crystal	symmetry	case	theory	remark	result	experimental value
CdMn5Se6	C2/m	-	LAK	not the ground state; doubtful: it includes the strain energy of another functional's geometry	heat of formation -0.78 eV atom⁻¹	-
monoclinic PtPdNi2Si4	Pm, no. 6	+1.6% equibiaxial strain in (010)	MACE-MPA-0 (machine-learned potential)	-	strain energy 3.529 meV per atom; ⟨σ∥⟩ (tension positive) 2.641 GPa	-
tetragonal Ba2NbSnO6	P4/mmm, no. 123	-	r²SCAN	doubtful	density of states within about 0.2 eV of the Fermi energy 0.188 states/eV per atom	-
orthorhombic CdF2 (cadmium difluoride)	Pnnm, no. 58	-	LDA	-	calculated Eg 2.61 eV	CdF2 (Fm-3m): band gap 8.0 eV (approximate)
cubic NbC (niobium(IV) carbide)	F-43m, no. 216	-	SevenNet-0 (machine-learned potential)	-	longitudinal sound velocity vl (polycrystalline) 6.548 km s⁻¹; polycrystalline transverse sound velocity 2.545 km s⁻¹; Debye temperature ΘD from the average sound velocity 353.3 K	NbC (NaCl type, Fm-3m): Debye temperature 740 K (from elastic constants)
SrZnF4	P4/mmm	-	GGA-PBEsol	-	wavenumber of the lowest-lying optical phonon at the Brillouin zone centre (negative if imaginary) -95.38 cm-1	-
orthorhombic AgBF4 (silver fluoroborate)	Cmcm, no. 63	-	PBE0@PBE	-	calculated lowest direct bandgap 6.248 eV	-
rhombohedral ScIn2GaO6	R3, no. 146	+1% equibiaxial strain in (0001)	MACE-MPA-0 (machine-learned potential)	-	strain energy 2.407 meV per atom; ⟨σ∥⟩ (tension positive) 3.180 GPa	-
rutile SnO2	P42/mnm	+1% biaxial strain in the (001) plane	GGA-PBEsol	-	a-axis length 4.809 Å; c 3.184 Å; crystal density 6.796 g/cm³; mean nearest-neighbour distance 2.067 Å; smallest first-neighbour distance of oxygen 2.067 Å; longest center-to-vertex distance in the O coordination polyhedron 2.083 Å	unstrained SnO2 (cassiterite, P42/mnm): density 7 g/cm³ (synthetic); unstrained SnO2 (tetragonal, P42/mnm): a = 4.742, c = 3.189 Å (powder, XRD Rietveld refinement)
SnGe5Se2Te4	Cm	-2% uniaxial strain along [001]	GGA-PBE	-	a-axis length 14.17 Å; length of lattice vector b 4.176 Å; c 11.85 Å; crystal density 5.928 g/cm³; mean nearest-neighbour distance 2.778 Å; smallest first-neighbour distance of tin 2.831 Å	-
trigonal Hf2Nb	P-3m1, no. 164	-	GGA-PBE	-	average volume per atom 21.3 Å³/atom	-
trigonal GeTa2C2Sn	P3m1, no. 156	-0.5% equibiaxial strain in (0001)	MACE-MPA-0 (machine-learned potential)	-	average volume per atom 16.7 Å³/atom	-